Relaxed structures from a DFT study of these cases:
- an O vacancy with added F near the interface of Al2O3 on 4H-SiC(0001)
- an O vacancy near the interface of Al2O3 on 4H-SiC(0001)

They can include metastable forms and reference structures, such as a clean host or a free molecule. Learned potentials proposed many of the starting structures, and made any amorphous part.

A periodic cell (Al50C75FH4O80Si75, net moment 1 μB), relaxed in r2SCAN:
285
Lattice="11.0974 0 0 -0.4268 11.0892 0 0.2194 0.2714 24.2736" pbc="T T T"
C 8.174 0.778 0.118
C 10.325 3.057 0.208
C 7.313 3.729 0.204
C 4.279 4.419 0.167
C 6.481 6.638 0.218
C 0.436 8.183 0.208
C 5.582 9.61 0.172
C 0.054 0.069 0.29
C 5.173 1.498 0.305
C 3.427 7.493 0.264
C 8.676 8.893 0.253
C 2.584 10.456 0.276
C 2.211 2.316 0.37
C 1.29 5.212 0.362
C 9.458 5.959 0.416
Si 6.483 0.246 0.797
Si 8.605 2.502 0.782
Si 5.607 3.252 0.832
Si 4.738 6.17 0.757
Si 6.889 8.382 0.782
Si 8.997 10.663 0.849
Si 0.457 1.82 0.876
Si 7.729 5.431 0.893
Si 1.704 6.992 0.858
Si 3.921 9.187 0.891
Si 0.872 9.877 0.878
Si 3.491 1.053 0.973
Si 2.637 4.035 0.994
Si 10.704 4.718 1.037
Si 9.911 7.677 0.984
C 6.473 0.28 2.715
C 8.605 2.506 2.714
C 5.607 3.253 2.739
C 4.739 6.209 2.698
C 6.91 8.422 2.703
C 9.027 10.649 2.746
C 3.478 1.041 2.817
C 0.497 1.787 2.769
C 2.623 4.008 2.839
C 7.736 5.456 2.778
C 1.756 6.948 2.765
C 9.885 7.687 2.835
C 3.894 9.186 2.765
C 0.921 9.907 2.767
C 10.725 4.723 2.868
Si 1.762 0.541 3.409
Si 9.875 1.287 3.383
Si 6.898 2.012 3.354
Si 3.919 2.772 3.426
Si 9.003 4.221 3.419
Si 6.023 4.98 3.379
Si 3.053 5.742 3.409
Si 8.165 7.188 3.399
Si 5.191 7.931 3.35
Si 2.193 8.673 3.402
Si 10.307 9.422 3.406
Si 7.321 10.145 3.367
Si 4.349 10.893 3.403
Si 0.916 3.495 3.451
Si 0.067 6.46 3.451
C 1.771 0.541 5.298
C 9.883 1.288 5.281
C 6.895 2.017 5.262
C 3.915 2.762 5.309
C 0.925 3.496 5.327
C 9.021 4.238 5.301
C 6.032 4.984 5.279
C 3.057 5.728 5.303
C 0.072 6.458 5.327
C 8.17 7.198 5.292
C 5.189 7.935 5.263
C 2.202 8.672 5.296
C 10.317 9.421 5.289
C 7.322 10.148 5.266
C 4.338 10.892 5.289
Si 6.473 0.291 5.901
Si 3.483 1.031 5.919
Si 0.493 1.77 5.929
Si 8.595 2.517 5.905
Si 5.629 3.256 5.911
Si 2.635 3.997 5.932
Si 10.733 4.73 5.937
Si 7.742 5.475 5.915
Si 4.765 6.218 5.919
Si 1.779 6.952 5.939
Si 9.881 7.697 5.92
Si 6.891 8.431 5.912
Si 3.912 9.167 5.917
Si 0.925 9.903 5.924
Si 9.03 10.645 5.897
C 6.472 0.29 7.789
C 3.486 1.032 7.802
C 0.504 1.77 7.815
C 8.6 2.526 7.784
C 5.636 3.262 7.8
C 2.64 3.992 7.819
C 10.741 4.73 7.82
C 7.757 5.483 7.799
C 4.77 6.218 7.811
C 1.782 6.945 7.825
C 9.887 7.7 7.799
C 6.891 8.431 7.803
C 3.909 9.169 7.815
C 0.932 9.897 7.811
C 9.038 10.642 7.771
Si 8.192 0.792 8.382
Si 5.198 1.534 8.415
Si 2.219 2.265 8.446
Si 10.307 2.997 8.432
Si 7.339 3.771 8.438
Si 4.352 4.488 8.437
Si 9.463 5.982 8.438
Si 0.495 8.172 8.448
Si 8.598 8.928 8.426
Si 2.632 10.405 8.45
Si 10.745 11.126 8.425
Si 1.355 5.217 8.451
Si 6.482 6.704 8.453
Si 3.489 7.444 8.455
Si 5.615 9.656 8.459
C 8.216 0.802 10.238
C 5.2 1.55 10.298
C 10.302 2.994 10.321
C 4.357 4.482 10.336
C 9.483 6.001 10.313
C 6.492 6.698 10.343
C 0.504 8.16 10.348
C 8.593 8.94 10.308
C 10.757 11.115 10.31
C 2.23 2.271 10.364
C 7.352 3.793 10.358
C 1.36 5.2 10.354
C 3.478 7.436 10.357
C 5.602 9.656 10.383
C 2.631 10.418 10.366
Si 6.517 0.326 10.869
Si 0.499 1.759 10.904
Si 8.584 2.503 10.888
Si 5.656 3.263 10.911
Si 2.652 3.997 10.945
Si 10.724 4.732 10.938
Si 4.789 6.214 10.949
Si 9.027 10.663 10.881
Si 3.521 1.054 10.969
Si 7.816 5.534 11.027
Si 1.769 6.911 10.964
Si 9.874 7.725 10.961
Si 6.895 8.422 10.997
Si 3.881 9.155 10.979
Si 0.92 9.882 10.956
H 0.518 1.706 12.381
H 4.756 6.186 12.441
O 10.639 4.699 12.525
O 9.056 10.76 12.52
O 8.428 2.44 12.553
O 5.646 3.2 12.589
O 2.796 4.017 12.631
O 1.814 6.849 12.633
O 9.747 7.91 12.618
O 6.921 8.263 12.595
O 3.622 9.193 12.639
O 0.859 9.695 12.606
O 3.666 1.131 12.661
O 8.054 5.675 12.669
F 5.571 11.001 12.955
Al 4.067 2.97 13.567
Al 9.378 4.209 13.649
Al 8.126 7.434 13.565
Al 3.994 10.738 13.567
Al 9.522 1.104 13.716
Al 1.958 8.464 13.677
Al 10.123 9.476 13.68
Al 6.925 2.487 13.814
Al 2.524 5.438 13.932
O 10.298 2.675 14.123
O 10.407 11.157 14.421
O 7.903 1.062 14.577
O 7.771 3.84 14.609
O 8.676 8.927 14.615
O 5.19 2.075 14.671
O 3.934 4.451 14.723
O 2.82 7.103 14.744
O 2.646 10.138 14.671
O 0.432 8.818 14.794
O 1.976 1.656 14.905
Al 1.002 11.045 14.92
O 1.253 4.557 14.971
O 9.767 5.322 15.039
Al 0.675 2.811 15.056
O 7.591 6.851 15.236
O 5.012 10.623 15.319
Al 7.946 5.19 15.75
Al 6.661 11.234 15.801
Al 0.131 5.509 15.994
Al 4.75 1.343 16.225
Al 8.116 8.411 16.22
Al 3.753 9.664 16.204
Al 4.435 4.406 16.414
Al 2.803 7.183 16.503
O 10.898 2.419 16.627
O 0.94 6.919 16.636
Al 0.325 8.635 16.623
O 0.508 10.694 16.661
O 6.228 4.42 16.767
O 6.398 1.415 16.93
O 4.485 8.037 16.85
O 2.259 8.905 16.913
O 7.344 10.038 16.888
O 4.048 2.777 17.102
O 3.36 11.198 17.117
O 9.662 8.463 17.171
O 8.903 5.111 17.316
O 3.239 5.55 17.262
Al 0.155 0.986 17.583
O 0.348 4.712 17.646
Al 6.82 2.984 17.713
O 7.26 7.462 17.711
Al 10.019 3.602 17.768
Al 1.819 10.47 17.931
O 8.501 2.681 18.125
Al 5.602 7.797 18.22
O 1.757 1.139 18.422
Al 1.888 5.158 18.423
Al 8.633 6.521 18.362
Al 3.268 2.083 18.523
O 9.573 11.24 18.538
O 0.542 9.093 18.648
Al 7.107 10.338 18.685
O 5.513 9.515 18.87
Al 9.864 9.097 19.007
O 10.624 2.609 19.221
O 2.397 3.548 19.183
Al 9.112 1.492 19.42
O 6.133 3.478 19.369
O 9.813 7.259 19.436
O 2.643 10.037 19.406
O 4.58 1.199 19.482
O 5.343 6.475 19.522
O 7.344 0.83 19.569
O 8.14 9.292 19.618
O 1.685 6.437 19.68
Al 4.276 10.486 19.677
O 8.12 5.527 19.754
Al 1.756 8.415 19.844
Al 6.46 5.133 19.945
Al 1.029 2.806 20.076
Al 5.901 2.055 20.457
O 3.375 8.141 20.586
Al 9.426 6.282 20.923
O 10.18 9.725 20.92
O 1.511 1.357 21.049
Al 4.411 6.904 21.073
O 9.61 1.184 21.209
O 0.69 4.156 21.164
Al 1.503 5.795 21.42
Al 8.508 9.184 21.412
O 4.511 10.33 21.436
Al 11.142 0.269 21.491
O 1.347 9.066 21.532
O 4.424 2.555 21.611
O 3.419 5.469 21.596
O 11.018 6.827 21.734
O 8.281 7.393 21.718
O 7.198 2.343 21.791
O 6.446 5.15 21.782
O 5.729 7.885 21.851
O 9.254 4.677 21.998
Al 3.014 9.335 22.032
O 7.271 10.363 21.973
Al 2.982 1.439 22.119
Al 8.253 0.948 22.383
Al 7.658 3.956 22.512
Al -0.004 8.491 22.55
Al 5.752 9.603 22.482
Al 3.937 4.061 22.611
Al 6.879 6.785 22.567
Al 10.851 4.174 22.712
O 2.747 10.956 23.025
O 0.382 0.34 23.141
O 3.517 8.031 23.106
O 9.377 9.137 23.109
O 2.6 2.815 23.17
O 1.231 5.238 23.206
H 5.367 1.761 23.485
H 9.729 6.275 23.602

A periodic cell (Al50C75FH4O80Si75, net moment 1 μB), relaxed in r2SCAN:
285
Lattice="11.0974 0 0 -0.4268 11.0892 0 0.2194 0.2714 24.2736" pbc="T T T"
C 8.168 0.794 0.117
C 10.318 3.079 0.221
C 7.305 3.744 0.205
C 4.273 4.435 0.166
C 6.473 6.654 0.217
C 0.43 8.209 0.193
C 5.573 9.626 0.174
C 0.05 0.091 0.283
C 5.165 1.517 0.307
C 3.421 7.513 0.278
C 8.666 8.913 0.259
C 2.58 10.476 0.277
C 2.204 2.335 0.367
C 1.285 5.236 0.374
C 9.452 5.98 0.419
Si 6.474 0.264 0.794
Si 8.597 2.52 0.783
Si 5.599 3.271 0.833
Si 4.73 6.188 0.758
Si 6.88 8.4 0.782
Si 8.992 10.683 0.846
Si 0.451 1.841 0.877
Si 7.722 5.45 0.891
Si 1.693 7.019 0.859
Si 3.913 9.209 0.898
Si 0.865 9.898 0.873
Si 3.482 1.073 0.974
Si 2.63 4.055 0.992
Si 10.697 4.743 1.047
Si 9.907 7.701 0.977
C 6.461 0.305 2.716
C 8.593 2.53 2.717
C 5.595 3.278 2.741
C 4.727 6.233 2.699
C 6.898 8.447 2.705
C 9.019 10.676 2.746
C 3.466 1.067 2.819
C 0.486 1.812 2.773
C 2.611 4.032 2.84
C 7.725 5.48 2.778
C 1.742 6.977 2.768
C 9.876 7.715 2.833
C 3.882 9.214 2.772
C 0.908 9.934 2.768
C 10.711 4.75 2.877
Si 5.177 7.958 3.349
Si 1.75 0.567 3.412
Si 9.863 1.313 3.384
Si 6.885 2.039 3.353
Si 3.906 2.798 3.428
Si 8.989 4.246 3.422
Si 6.011 5.006 3.377
Si 3.038 5.77 3.405
Si 8.154 7.214 3.394
Si 2.178 8.702 3.404
Si 10.295 9.45 3.409
Si 7.311 10.173 3.364
Si 4.336 10.921 3.404
Si 0.904 3.521 3.453
Si 0.053 6.489 3.453
C 1.756 0.572 5.303
C 9.866 1.319 5.284
C 6.879 2.052 5.262
C 3.897 2.794 5.314
C 0.907 3.527 5.329
C 9.002 4.267 5.308
C 6.015 5.015 5.277
C 3.038 5.762 5.298
C 0.051 6.49 5.329
C 8.154 7.229 5.288
C 5.17 7.968 5.263
C 2.182 8.706 5.299
C 10.299 9.456 5.3
C 7.308 10.182 5.266
C 4.322 10.926 5.292
Si 6.458 0.329 5.895
Si 3.465 1.064 5.926
Si 0.475 1.801 5.93
Si 8.578 2.546 5.911
Si 5.609 3.29 5.91
Si 2.616 4.034 5.931
Si 10.715 4.762 5.938
Si 7.723 5.507 5.913
Si 4.745 6.249 5.912
Si 1.757 6.984 5.938
Si 9.862 7.729 5.921
Si 6.876 8.462 5.897
Si 3.89 9.201 5.915
Si 0.909 9.938 5.934
Si 9.013 10.683 5.906
C 6.453 0.335 7.781
C 3.464 1.07 7.814
C 0.478 1.803 7.811
C 8.578 2.557 7.798
C 5.614 3.301 7.8
C 2.616 4.038 7.812
C 10.716 4.767 7.821
C 7.731 5.521 7.799
C 4.745 6.254 7.801
C 1.752 6.981 7.82
C 9.861 7.737 7.802
C 6.873 8.47 7.785
C 3.884 9.209 7.815
C 0.915 9.935 7.825
C 9.015 10.687 7.794
Si 8.16 0.831 8.406
Si 5.175 1.576 8.415
Si 2.188 2.314 8.438
Si 10.288 3.034 8.432
Si 7.317 3.81 8.447
Si 4.327 4.526 8.435
Si 9.437 6.016 8.439
Si 6.451 6.748 8.433
Si 3.457 7.478 8.442
Si 8.576 8.965 8.424
Si 5.597 9.699 8.412
Si 10.731 11.162 8.441
Si 1.328 5.256 8.459
Si 0.471 8.21 8.454
Si 2.609 10.446 8.488
C 8.152 0.836 10.294
C 5.187 1.59 10.295
C 2.193 2.33 10.317
C 10.278 3.024 10.315
C 4.336 4.52 10.333
C 9.444 6.034 10.314
C 6.449 6.767 10.326
C 3.443 7.479 10.325
C 0.467 8.198 10.347
C 8.565 8.977 10.319
C 5.594 9.711 10.312
C 10.736 11.149 10.331
C 7.334 3.843 10.363
C 1.32 5.245 10.364
C 2.61 10.462 10.433
Si 6.443 0.351 10.827
Si 0.493 1.804 10.897
Si 8.571 2.554 10.91
Si 5.644 3.308 10.922
Si 10.682 4.761 10.945
Si 4.743 6.259 10.929
Si 6.859 8.485 10.923
Si 9.009 10.701 10.905
Si 3.482 1.146 11.014
Si 2.622 4.043 10.953
Si 7.762 5.598 11.016
Si 1.742 6.961 10.97
Si 9.845 7.747 10.955
Si 3.896 9.195 10.952
Si 0.894 9.899 11.008
H 0.531 1.761 12.37
H 4.745 6.257 12.423
F 6.439 0.377 12.468
O 10.527 4.699 12.531
O 9.043 10.751 12.541
O 3.552 1.474 12.587
O 8.473 2.472 12.575
O 5.7 3.238 12.586
O 2.791 4.106 12.621
O 7.861 5.862 12.629
O 1.779 6.905 12.623
O 9.663 7.914 12.609
O 6.801 8.454 12.625
O 4.031 9.077 12.566
O 0.787 9.628 12.645
Al 4.099 2.901 13.518
Al 8.112 7.423 13.573
Al 9.462 4.026 13.734
Al 5.366 8.907 13.675
Al 10.133 9.397 13.724
Al 9.592 1.008 13.776
Al 6.944 2.444 13.822
Al 1.79 8.333 13.815
Al 2.552 5.33 13.986
O 10.402 2.558 14.16
O 10.51 11.063 14.418
O 7.971 1.025 14.602
O 5.278 2.038 14.645
O 7.82 3.803 14.598
O 8.582 8.956 14.605
O 2.531 9.84 14.6
O 3.957 4.356 14.737
O 2.748 6.954 14.786
O 0.257 8.496 14.822
Al 1.157 11.012 14.848
O 2.079 1.611 14.991
O 1.277 4.469 15.01
Al 0.756 2.728 15.137
O 9.817 5.196 15.085
O 5.376 10.143 15.054
O 7.679 6.807 15.247
Al 7.998 5.134 15.762
Al 6.711 11.138 15.783
Al 3.808 9.507 15.899
Al 0.173 5.445 16.029
Al 4.717 1.392 16.165
Al 8.14 8.383 16.249
Al 4.469 4.364 16.423
Al 2.854 7.096 16.546
O 0.591 10.578 16.59
O 10.947 2.313 16.669
Al 0.364 8.539 16.662
O 6.263 4.339 16.752
O 0.994 6.808 16.768
O 4.519 7.897 16.841
O 3.513 11.042 16.827
O 6.371 1.311 16.878
O 2.319 8.803 16.877
O 7.435 10.026 16.939
O 4.066 2.746 17.135
O 9.683 8.397 17.18
O 8.91 5.047 17.348
O 3.272 5.461 17.292
Al 0.266 0.845 17.54
Al 6.837 2.881 17.682
O 0.355 4.617 17.659
O 7.285 7.423 17.716
Al 10.033 3.519 17.774
Al 2 10.407 17.758
O 8.523 2.566 18.061
Al 5.617 7.739 18.206
O 1.898 1.048 18.296
Al 1.872 5.154 18.417
Al 8.656 6.478 18.368
Al 3.279 2.106 18.579
O 0.567 9.022 18.624
O 9.701 11.188 18.579
Al 7.117 10.284 18.7
O 5.549 9.446 18.884
Al 9.902 9.059 19.006
O 2.371 3.528 19.215
O 10.596 2.618 19.284
O 6.166 3.427 19.349
O 2.716 9.977 19.287
Al 9.157 1.428 19.403
O 9.825 7.225 19.447
O 4.605 1.158 19.452
O 5.357 6.426 19.518
O 7.367 0.788 19.56
O 8.187 9.282 19.633
O 1.703 6.42 19.688
Al 4.316 10.439 19.66
O 8.13 5.503 19.772
Al 1.795 8.415 19.804
Al 6.476 5.085 19.935
Al 0.994 2.842 20.125
Al 5.92 2.017 20.445
O 3.386 8.127 20.601
Al 9.431 6.274 20.934
O 1.519 1.352 21.012
Al 4.426 6.878 21.045
O 10.208 9.672 20.967
O 9.612 1.124 21.206
O 0.681 4.184 21.197
Al 1.511 5.815 21.429
Al 8.511 9.172 21.424
O 4.512 10.321 21.426
Al 11.16 0.245 21.48
O 1.375 9.103 21.496
O 4.422 2.54 21.589
O 3.425 5.465 21.602
O 11.028 6.842 21.743
O 8.286 7.383 21.734
O 7.204 2.325 21.789
O 6.441 5.126 21.78
O 5.726 7.867 21.846
O 9.25 4.681 22.018
Al 3.026 9.33 22.033
O 7.26 10.347 21.974
Al 2.977 1.436 22.113
Al 8.255 0.929 22.38
Al 7.657 3.944 22.513
Al -0.002 8.53 22.505
Al 5.744 9.586 22.484
Al 3.946 4.057 22.605
Al 6.876 6.77 22.564
Al 10.846 4.207 22.738
O 2.761 10.962 23.027
O 0.409 0.38 23.133
O 3.523 8.053 23.125
O 9.365 9.162 23.121
O 2.604 2.817 23.164
O 1.234 5.258 23.222
H 5.358 1.779 23.486
H 9.727 6.3 23.605

A periodic cell (Al50C75FH4O80Si75, charge -1), relaxed in r2SCAN:
285
Lattice="11.0974 0 0 -0.4268 11.0892 0 0.2194 0.2714 24.2736" pbc="T T T"
C 8.177 0.766 0.118
C 10.333 3.042 0.189
C 7.325 3.725 0.19
C 4.286 4.416 0.163
C 6.484 6.633 0.213
C 0.442 8.18 0.192
C 8.679 8.886 0.249
C 5.581 9.602 0.168
C 0.055 0.056 0.298
C 5.181 1.496 0.305
C 1.294 5.199 0.332
C 3.432 7.491 0.279
C 2.593 10.452 0.274
C 2.218 2.307 0.365
C 9.462 5.955 0.401
Si 6.485 0.24 0.79
Si 8.613 2.495 0.767
Si 5.617 3.252 0.82
Si 4.742 6.167 0.753
Si 1.704 6.985 0.839
Si 6.891 8.379 0.773
Si 8.999 10.657 0.849
Si 0.464 1.812 0.867
Si 7.736 5.429 0.88
Si 3.924 9.187 0.894
Si 0.879 9.871 0.87
Si 3.497 1.05 0.967
Si 2.641 4.032 0.978
Si 10.707 4.711 1.007
Si 9.918 7.673 0.968
C 6.477 0.288 2.71
C 8.611 2.513 2.704
C 5.615 3.265 2.728
C 4.744 6.216 2.692
C 6.915 8.429 2.696
C 9.029 10.656 2.744
C 3.482 1.052 2.81
C 0.499 1.794 2.761
C 2.625 4.02 2.826
C 10.728 4.73 2.848
C 7.742 5.463 2.769
C 1.757 6.953 2.752
C 9.891 7.693 2.822
C 3.899 9.195 2.765
C 0.924 9.912 2.761
Si 6.903 2.025 3.342
Si 5.196 7.94 3.34
Si 1.765 0.551 3.396
Si 9.877 1.296 3.373
Si 3.924 2.788 3.408
Si 0.919 3.506 3.437
Si 9.009 4.23 3.407
Si 6.029 4.993 3.37
Si 3.056 5.755 3.397
Si 0.071 6.467 3.439
Si 8.171 7.197 3.387
Si 2.195 8.68 3.391
Si 10.308 9.43 3.396
Si 7.324 10.154 3.36
Si 4.353 10.905 3.393
C 5.195 7.955 5.248
C 1.772 0.565 5.282
C 9.883 1.309 5.272
C 6.897 2.044 5.251
C 3.919 2.796 5.286
C 0.926 3.519 5.315
C 9.024 4.257 5.294
C 6.036 5.01 5.271
C 3.059 5.756 5.292
C 0.075 6.478 5.318
C 8.177 7.217 5.28
C 2.203 8.693 5.283
C 10.312 9.442 5.278
C 7.325 10.169 5.259
C 4.342 10.916 5.274
Si 6.476 0.318 5.884
Si 3.488 1.068 5.888
Si 0.493 1.793 5.915
Si 8.597 2.538 5.902
Si 5.628 3.288 5.899
Si 2.638 4.028 5.916
Si 10.736 4.753 5.93
Si 7.747 5.498 5.909
Si 4.766 6.245 5.915
Si 1.782 6.979 5.937
Si 9.885 7.718 5.912
Si 6.897 8.448 5.896
Si 3.918 9.186 5.894
Si 0.921 9.926 5.902
Si 9.032 10.671 5.894
C 6.475 0.329 7.764
C 3.491 1.088 7.755
C 0.498 1.803 7.798
C 8.596 2.553 7.788
C 5.632 3.306 7.788
C 2.639 4.037 7.796
C 10.739 4.764 7.812
C 7.76 5.515 7.794
C 4.767 6.258 7.808
C 1.783 6.985 7.826
C 9.891 7.735 7.791
C 6.898 8.458 7.78
C 3.918 9.202 7.777
C 0.927 9.931 7.776
C 9.039 10.682 7.776
Si 8.182 0.822 8.39
Si 5.202 1.576 8.382
Si 2.211 2.313 8.409
Si 10.304 3.033 8.427
Si 7.334 3.808 8.442
Si 4.344 4.533 8.437
Si 1.353 5.254 8.447
Si 9.465 6.02 8.438
Si 6.48 6.738 8.443
Si 0.498 8.219 8.445
Si 8.601 8.96 8.419
Si 5.623 9.69 8.417
Si 2.638 10.452 8.376
Si -0.343 11.16 8.422
Si 3.49 7.499 8.47
C 2.634 10.506 10.214
C 8.178 0.827 10.268
C 5.213 1.593 10.261
C 2.214 2.333 10.303
C 10.287 3.028 10.311
C 4.341 4.534 10.338
C 1.35 5.244 10.343
C 9.484 6.052 10.315
C 6.486 6.744 10.329
C 8.6 8.977 10.296
C 5.642 9.708 10.307
C 10.763 11.153 10.321
C 7.34 3.838 10.361
C 3.483 7.523 10.379
C 0.51 8.229 10.353
Si 6.475 0.339 10.823
Si 3.503 1.113 10.863
Si 0.502 1.809 10.893
Si 8.566 2.539 10.895
Si 5.636 3.309 10.921
Si 2.635 4.035 10.948
Si 10.714 4.768 10.941
Si 1.004 9.948 10.917
Si 9.03 10.69 10.889
Si 7.808 5.585 11.017
Si 4.777 6.278 10.962
Si 1.773 6.964 10.954
Si 9.885 7.783 10.964
Si 6.898 8.467 10.97
Si 3.919 9.324 11.016
H 0.532 1.785 12.371
H 4.778 6.231 12.448
F 6.447 0.425 12.451
O 3.56 1.127 12.538
O 8.374 2.419 12.54
O 10.585 4.696 12.524
O 9.056 10.764 12.53
O 5.59 3.173 12.576
O 2.741 3.944 12.63
O 1.72 6.796 12.585
O 9.759 7.99 12.62
O 6.92 8.327 12.569
O 1.304 9.866 12.563
O 8.033 5.735 12.659
Al 3.08 10.345 13.127
Al 4.013 2.764 13.573
Al 8.073 7.458 13.575
Al 9.483 1.105 13.722
Al 9.302 4.256 13.655
Al 6.875 2.433 13.837
Al 10.06 9.479 13.778
Al 1.839 7.955 13.902
O 3.399 8.782 14.044
O 10.171 2.694 14.138
Al 2.441 5.075 14.079
O 10.458 11.166 14.386
O 7.913 1.022 14.612
O 5.243 1.977 14.634
O 7.703 3.856 14.576
O 8.615 8.943 14.643
O 0.371 8.663 14.739
O 3.882 4.228 14.76
O 2.693 10.881 14.82
O 1.858 1.957 14.864
O 2.573 6.631 14.883
Al 1.446 0.275 15.006
O 9.692 5.372 15.031
Al 0.459 2.88 15.147
O 1.059 4.531 15.073
O 7.534 6.861 15.232
O 5.107 10.561 15.615
Al 3.723 9.479 15.66
Al 7.864 5.184 15.766
Al 6.712 11.213 15.894
Al 4.775 1.147 16.149
Al 0.001 5.539 16.111
Al 8.087 8.394 16.254
Al 4.443 4.332 16.431
Al 2.78 7.071 16.57
Al 0.324 8.624 16.611
O 10.756 2.348 16.679
O 2.277 8.932 16.692
O 0.488 10.741 16.654
O 6.263 4.45 16.776
O 0.886 6.912 16.77
O 4.436 7.836 16.811
O 6.438 1.407 16.951
O 7.443 10.022 16.954
O 4.203 2.731 17.101
O 9.659 8.434 17.159
O 3.678 0.342 17.311
O 8.94 5.117 17.303
O 3.224 5.433 17.294
Al 11.2 0.953 17.674
Al 6.758 2.96 17.725
O 0.319 4.643 17.709
O 7.254 7.429 17.709
Al 9.972 3.567 17.85
Al 1.867 10.419 17.854
O 8.444 2.7 18.231
Al 5.565 7.736 18.16
Al 3.323 1.871 18.374
Al 1.907 5.02 18.444
Al 8.636 6.511 18.366
O 1.653 1.11 18.552
O 0.556 9.06 18.59
O 9.535 11.165 18.594
Al 7.105 10.272 18.718
O 5.516 9.436 18.855
Al 9.864 9.084 18.998
O 2.459 3.424 19.125
O 10.606 2.526 19.252
O 2.681 9.893 19.317
O 6.112 3.45 19.395
O 9.828 7.238 19.433
Al 9.075 1.448 19.463
O 5.349 6.429 19.506
O 7.335 0.76 19.615
O 4.579 1.136 19.577
O 8.138 9.221 19.643
Al 4.281 10.435 19.629
O 8.131 5.504 19.749
O 1.7 6.357 19.656
Al 1.75 8.364 19.826
Al 6.47 5.097 19.937
Al 1.107 2.645 19.982
Al 5.895 2.019 20.472
O 3.321 8.049 20.641
Al 9.452 6.252 20.914
O 10.183 9.671 20.929
Al 4.426 6.849 21.036
O 1.533 1.283 21.099
O 0.761 4.049 21.12
O 9.614 1.122 21.236
Al 1.531 5.721 21.378
Al 8.506 9.139 21.418
O 4.496 10.249 21.407
O 1.343 9.098 21.508
Al 10.735 11.307 21.5
O 3.446 5.423 21.59
O 4.464 2.534 21.655
O -0.042 6.802 21.711
O 8.305 7.344 21.735
O 7.22 2.311 21.797
O 6.473 5.115 21.78
O 5.729 7.832 21.841
O 9.299 4.63 21.974
Al 3.011 9.298 22.022
O 7.263 10.312 21.991
Al 3.022 1.414 22.107
Al 8.25 0.901 22.386
Al 7.692 3.926 22.493
Al 0.003 8.478 22.516
Al 5.732 9.552 22.472
Al 3.954 4.033 22.61
Al 6.886 6.747 22.561
Al 10.902 4.088 22.656
O 2.776 10.937 23.031
O 3.537 8.043 23.132
O 9.377 9.114 23.11
O 0.367 0.29 23.155
O 2.615 2.788 23.169
O 1.244 5.195 23.177
H 5.375 1.761 23.485
H 9.737 6.26 23.587
